First-principles data

formula  space group  method  cell volume per atom [Å³/atom]
Cs3PuBr6  P21/c  r2SCAN+U  45.5
Pd15Mg2Ca2  #166  r²SCAN  17.1
Pu2LuO4  #227  r2SCAN+U  16.7
SnIrNiSc  #216  r²SCAN  16.0
CrRbF4  #15  r2SCAN+U  14.8
SnPbI4  #12  r2SCAN+rVV10  41.5
La5P4S  I4/mmm  r2SCAN+rVV10  27.2
GaGeMoO6  #102  r2SCAN+U  10.1
CoCuS4  #10  r²SCAN  15.4
NiFrCl3  #194  r2SCAN+U+rVV10  26.9
In2Tl2TeSe3  #42  r2SCAN+rVV10  29.2
ZrLaSb3  #57  r2SCAN+rVV10  28.2